Simulation summary

Compound, Symmetry, System, Method, Result
Ag2CdSnSe3Te, Cm, -, HSE12, theoretical VBM–CBM gap 0.99 eV
tetragonal manganese aluminum, "P4/mmm, No. 123", "ε_[110] = -1.5%, uniaxial", r2SCAN, net spin moment 1.32 Bohr magnetons per atom
tetragonal As4SiSnZn2, "I-42m, No. 121", -, PET-MAD-S 1.6 (machine-learned potential), G_VRH 37.61 GPa; Young's modulus (Voigt–Reuss–Hill average) 93.96 GPa; elastic stiffness coefficient c11 96.62 GPa; elastic stiffness coefficient c12 45.49 GPa; elastic stiffness coefficient c13 45.89 GPa; elastic stiffness coefficient c33 94.45 GPa
cubic AuInNi2, "F-43m, No. 216", -, MS2, theoretical VBM–CBM gap 0.00 eV